[ωB97M-V//PBE0-D3(BJ)] gaseous Fe(iPr-fmd)3, iPr-fmd: N,N'-diisopropylformamidinato (remark: a ground state's spin is unsure): energy of the doublet relative to the sextet = 23.6 kJ/mol, energy of the quartet relative to the sextet = 53.1 kJ/mol